Calculated properties

| compound | symmetry | functional | result |
|---|---|---|---|
| Zr3PSe3 | P21/m | r²SCAN | mean Bader basin volume (Zr) 14.0 Å³; mean Bader basin volume (P) 23.3 Å³; mean Bader basin volume (Se) 30.3 Å³ |
| KPu3Br8 | Pm-3m | HSE | theoretical gap of one spin 5.07 eV |